Simulation summary

r²SCAN-L gives MgScPt (space group Pnma) a mean density of states in a window of roughly ±0.4 eV centred on E$_F$ of 0.650 states/eV per atom. r2SCAN meta-GGA predicts that a Va$_\text{Mg}^{×}$ center (site 3 of 3) in ordered Mg$_{0.875}$Zn$_{0.125}$ (space group P3m1) (72 atoms per supercell) has a mean density of states in a window of roughly ±0.4 eV centred on E$_F$ of 0.333 states/eV per atom. r2SCAN meta-GGA gives Ru substituting for Fe (site 1 of 3) in Fe3PtPdNi11 (space group Pmm2) (1 in 6) a mean density of states in a window of roughly ±0.4 eV centred on E$_F$ of 0.820 states/eV per atom, a spin polarization around the Fermi energy of -63.06 %, a net μ$_{spin}$ per cell of 35.71 μ_B and a largest atomic spin magnetic moment of 3.293 μ_B. DFT (PBEsol) predicts that Fe$_6$GaGe (space group Amm2) has a mean density of states in a window of roughly ±0.4 eV centred on E$_F$ of 0.793 states/eV per atom, a spin polarization around the Fermi energy of -13.32 %, a largest atomic spin magnetic moment of 2.129 μ_B and an enthalpy of mixing ΔH$_{mix}$ from the P63/mmc end members Fe$_3$Ge and Fe$_3$Ga of -5.561 meV/atom. r²SCAN+D3(BJ)-ATM+SOC gives D024 TiPt$_3$ (space group P6$_3$/mmc) a mean density of states in a window of roughly ±0.4 eV centred on E$_F$ of 0.494 states/eV per atom. optB88-vdW gives CsPdF$_6$ (space group R$\bar{3}$m) a mean density of states in a window of roughly ±0.4 eV centred on E$_F$ of 0.979 states/eV per atom. SOGGA gives Mg$_2$RuIrZn$_2$ (space group Pm) a mean density of states in a window of roughly ±0.4 eV centred on E$_F$ of 0.568 states/eV per atom, a spin polarization around the Fermi energy of -9.82 % and a largest atomic spin magnetic moment of 0.480 μ_B. WC predicts that Te substituting for Sb (site 2 of 2) in La4Sb3Bi (space group I4/mmm) (1 in 12) has a mean density of states in a window of roughly ±0.4 eV centred on E$_F$ of 0.204 states/eV per atom.